DFT results

Compound & Space group & Method & Total magnetic moment per atom [μ_B/atom] \\
\hline
Ge10 Pb3 S3 Te10 & R3 & r²SCAN+rVV10 & 0.00 \\
CaCeAs2 & R-3m & DFT-r2SCAN & 0.00 \\
SiO(O2) & C2/c & DFT-r2SCAN & 0.00 \\
Ca2Hf2TiSn3O14 & Cc & DFT-r2SCAN & 0.00 \\